Calculated properties

Formula & Symmetry & expt. & Method & Result \\
\hline
orthorhombic BaNi$_6$Sb$_2$ & #63 & - & r2SCAN & density 7.89 g cm⁻³; decomposition energy (negative if stable) 222 meV/atom; crystal binding energy relative to isolated atoms 4.01 eV/atom; density of states at the Fermi level 0.82 per eV per atom \\
monoclinic TlOs$_2$VO$_8$ & #5 & - & r2SCAN & density 7.35 g cm⁻³; crystal binding energy relative to isolated atoms 5.30 eV/atom \\
trigonal CoPa$_2$O$_6$ & #164 & - & r²SCAN+U & density 9.17 g cm⁻³; decomposition energy (negative if stable) 55 meV/atom \\
orthorhombic ThTaN$_3$ & #62 & - & r²SCAN+rVV10 & density 11.61 g cm⁻³; decomposition energy (negative if stable) -196 meV/atom; crystal binding energy relative to isolated atoms 7.60 eV/atom \\
tetragonal MnWCl$_7$ & #131 & - & r²SCAN+rVV10 & density 3.25 g cm⁻³; decomposition energy (negative if stable) 47 meV/atom; crystal binding energy relative to isolated atoms 3.59 eV/atom \\
triclinic NiCr$_2$S$_2$Cl$_4$ & #2 & - & r2SCAN & density 3.23 g cm⁻³; decomposition energy (negative if stable) 57 meV/atom; crystal binding energy relative to isolated atoms 3.67 eV/atom \\
KCr2F5 & P21/m & - & r²SCAN+U+rVV10 & density 3.41 g cm⁻³; decomposition energy (negative if stable) 108 meV/atom \\
orthorhombic LiNiVO$_4$ & #74 & LiNiVO4 (spinel, Fd-3m): density = 4.328 g/cm³ (X-ray density) & PBE+U & density 4.17 g cm⁻³ \\
tetragonal LiTaAs$_2$ & #122 & - & r²SCAN+rVV10 & density 5.63 g cm⁻³; decomposition energy (negative if stable) 482 meV/atom; crystal binding energy relative to isolated atoms 4.22 eV/atom \\
orthorhombic Y(OH)Se·2H$_2$O & #38 & - & r²SCAN+rVV10 & density 3.35 g cm⁻³; decomposition energy (negative if stable) 40 meV/atom; crystal binding energy relative to isolated atoms 4.21 eV/atom \\
cubic Tl$_2$BaO$_4$ & #227 & - & r2SCAN & density 8.22 g cm⁻³; decomposition energy (negative if stable) 55 meV/atom; crystal binding energy relative to isolated atoms 3.90 eV/atom \\
tetragonal Fe$_5$Si$_2$P & #140 & - & r2SCAN & density 6.59 g cm⁻³; decomposition energy (negative if stable) 158 meV/atom; crystal binding energy relative to isolated atoms 4.63 eV/atom; density of states at the Fermi level 0.61 per eV per atom \\
Heusler Ni2MnSb & Fm-3m & - & PBE & density 8.76 g cm⁻³; decomposition energy (negative if stable) 115 meV/atom; crystal binding energy relative to isolated atoms 4.12 eV/atom; density of states at the Fermi level 0.59 per eV per atom \\
cubic LaCu$_3$Cr$_4$O$_{12}$ & #204 & - & r2SCAN & density 6.23 g cm⁻³; decomposition energy (negative if stable) -5 meV/atom; crystal binding energy relative to isolated atoms 5.21 eV/atom \\
orthorhombic YOs$_3$B$_2$ & #74 & - & r2SCAN & density 14.15 g cm⁻³; decomposition energy (negative if stable) 81 meV/atom; crystal binding energy relative to isolated atoms 7.18 eV/atom; density of states at the Fermi level 0.49 per eV per atom \\
monoclinic Cs$_5$Cd$_2$Tl$_{11}$ & #8 & - & r²SCAN+rVV10 & density 7.61 g cm⁻³; decomposition energy (negative if stable) 26 meV/atom; crystal binding energy relative to isolated atoms 1.96 eV/atom; density of states at the Fermi level 0.28 per eV per atom \\